{"compound": "Cs2SeCl6(110)", "space_group": "Fm-3m", "system": "thickness t = 10.9 Å", "method": "HSE06", "calculated smallest direct gap [eV]": 3.600}
{"compound": "α-TeO2", "system": "Ta(Te) center, 1-in-8 replacement", "method": "r2SCAN", "remark": "doubtful", "unit cell dimension a [angstrom]": 5.105, "relative change in mean atomic volume [%]": 2.318}